Simulation summary

Within M11-L, Ge2Mg2SeS2Te (space group Cm) is found to have a threshold energy for strong absorption (10 per micrometer) of 2.370 eV, a reflectivity at 589 nm of 34.30 %, a refractive index n (λ = 589 nm) of 3.824, an imaginary part of the refractive index at 589 nm of 0.092, a refractive index n (λ = 193 nm) of 1.749 and an imaginary part of the refractive index at 193 nm of 2.012.
O substituting for F in elpasolite-type K2LiFeF6 (space group Fm-3m) (1 in 24) was studied in r2SCAN, where its substitution energy E_sub equals 2.95 eV.
Within HSE06, the Ni6Zn8Ga (10-11) surface (space group R-3) (11.1 Å thick) is found to have an E_vac − EF of 4.21 eV.
IrO2 (space group P42/mnm) was studied in LAK, where its electronic DOS in a window of about ±0.4 eV centered on the Fermi energy equals 0.480 states/eV per atom.
Within PBEsol, the point defect Vac(V)^0 in Ti2VMo5 (space group I4/mmm) (vs. pure elements, 32 atoms/cell) is found to have an E_f of 3.69 eV.
Sc4N2Se3 (space group C2/m) was studied in HSE06, where its volume per atom equals 19.0 Å³/atom.
Within r2SCAN+D3(BJ)-ATM, an atomically thin sheet of Sc2O2ClBr (space group Pmm2) (3 layers thick) is found to have a calculated electronic band gap of 3.57 eV.
Mg2SeTe (space group P4/mmm) was studied in SevenNet-0 (machine-learned potential), where its c44 equals 25.44 GPa, its polycrystalline Poisson's ratio ν (Hill average) equals 0.273, its speed of sound (longitudinal, polycrystalline) equals 4.532 km s⁻¹, its polycrystalline shear wave velocity equals 2.534 km s⁻¹ and its θD from the mean sound velocity equals 291.5 K.
Within SCAN, the point defect V(Mo)^0 (site 3 of 4) in Mo4SSe2Te5 (space group Cm) (24-atom simulation cell) is found to have a calculated E_LUMO − E_HOMO of 0.000 eV.
Within r2SCAN, V2NiPt3Si6 (space group Fmm2) is found to have a heat of formation of -0.44 eV/atom.
LiNbO3-type ZnGeO3 (space group R3c) was studied in r2SCAN, where its conduction-band effective mass equals 0.25 m_e.
The (11-20) surface of Si5C3 (space group P3m1) (7.9 Å film) was studied in r2SCAN, where its mean nearest-neighbour (NN) spacing equals 1.840 Å, its film thickness (nucleus to nucleus) equals 7.783 Å and its shortest nearest-neighbor distance equals 1.737 Å.
The point defect Si(Ir)^0 in LaIrSiP (space group P4/nmm) (32-atom simulation cell) was studied in r2SCAN, where its electronic DOS in a window of about ±0.4 eV centered on the Fermi energy equals 0.327 states/eV per atom.
Within PBEsol, RbPt2Se3 (space group R-3m) is found to have a conduction-band effective mass of 0.35 m_e.
Within r2SCAN, the point defect V(Si)^0 (next to 4 Mo, 5 Si and 1 W) in TaWMoSi6 (space group I4mm) (36-atom simulation cell) is found to have an electronic DOS in a window of about ±0.4 eV centered on the Fermi energy of 0.303 states/eV per atom.
the orthorhombic YFeO3 (1 0 0) surface (space group Pnma) (11.1 Å thick) was studied in HSE06 (remark: doubtful: the run may have ended in a false, metastable or unconverged electronic or spin state), where its net magnetic moment μ equals 0.70 μB per atom.